Simulation summary

Q: What does GGA-PBEsol give for Zr2Si2TeSe (No. 99) (remark: without LO-TO splitting)?
A: The maximum zone-center phonon frequency (no LO-TO splitting) is 337 cm^-1.

Q: What does SOGGA11 give for CuAuRb2Se2 (No. 12) (keeping the Rb2AuCuTe2 lattice) (remark: without LO-TO splitting)?
A: The maximum zone-center phonon frequency (no LO-TO splitting) is 282 cm^-1.

Q: What does GGA-PBEsol give for Ge2Sn3 (No. 160) (+1.5% (0001) biaxial strain) (remark: without LO-TO splitting)?
A: The maximum zone-center phonon frequency (no LO-TO splitting) is 216 cm^-1.

Task: estimate the r²SCAN result for YLaO2 (No. 166) (remark: without LO-TO splitting).
Answer: maximum zone-center phonon frequency (no LO-TO splitting) 567 cm^-1

Q: What does r²SCAN give for Sc2S2Te (No. 71) (+3% (100) biaxial strain) (remark: without LO-TO splitting)?
A: The maximum zone-center phonon frequency (no LO-TO splitting) is 290 cm^-1.

Q: What does MACE-MPA-0 (machine-learned potential) give for CrAg2O2 (No. 164) (remark: without LO-TO splitting)?
A: The maximum zone-center phonon frequency (no LO-TO splitting) is 534 cm^-1.

Q: What does r²SCAN+D3(BJ)-ATM give for AlGaSrTe4 (No. 125) (remark: without LO-TO splitting)?
A: The maximum zone-center phonon frequency (no LO-TO splitting) is 333 cm^-1.

Q: What does PET-OMat-S+D3(BJ) (machine-learned potential) give for TaTi2ScO8 (No. 119) (remark: without LO-TO splitting)?
A: The maximum zone-center phonon frequency (no LO-TO splitting) is 929 cm^-1.

Q: What does PET-OMat-S (machine-learned potential) give for AlGa3P3Sb (No. 160) (keeping the Ga3AlAs3Sb lattice) (remark: without LO-TO splitting)?
A: The maximum zone-center phonon frequency (no LO-TO splitting) is 345 cm^-1.

Task: estimate the GGA-PBEsol result for In3AlS2Se4 (No. 8) (remark: without LO-TO splitting).
Answer: maximum zone-center phonon frequency (no LO-TO splitting) 468 cm^-1

Task: estimate the Stillinger-Weber (force field) result for Zn6SeSTe4 (I222) (remark: doubtful: it relaxed to a cell whose proportions differ from the given one's by over 8%; without LO-TO splitting).
Answer: maximum zone-center phonon frequency (no LO-TO splitting) 389 cm^-1

Q: What does GGA-PBEsol give for Sc2NS (R-3m) (remark: without LO-TO splitting)?
A: The maximum zone-center phonon frequency (no LO-TO splitting) is 452 cm^-1.